First-principles data

Calculations on the recoil ejection of Mo from the surface of initially adsorbate-free Mo(110) slab with N added at an areal density of 4.8 nm⁻² (Mo kicked along the outward surface normal with 10.45 eV, bonded by 10 Mo-Mo and 2 Mo-N bonds, 0.94 Å beneath the topmost atom, 0.84 nm² supercell, T = 0 K, single trajectory) with r2SCAN molecular dynamics yield a displacement of Mo along the outward surface normal after 13.08 fs of 0.58 Å, a displacement of Mo along the outward surface normal after 23.96 fs of 1.03 Å, a displacement of Mo along the outward surface normal after 37.92 fs of 1.57 Å, a displacement of Mo along the outward surface normal after 50.6 fs of 2.01 Å, a displacement of Mo along the outward surface normal after 67.28 fs of 2.53 Å and a displacement of Mo along the outward surface normal after 86.92 fs of 3.05 Å.